Calculated properties

trigonal Zr3Te2S4 [P-3m1] was studied in r2SCAN, where its total magnetic moment per atom equals 0.00 Bohr magnetons per atom.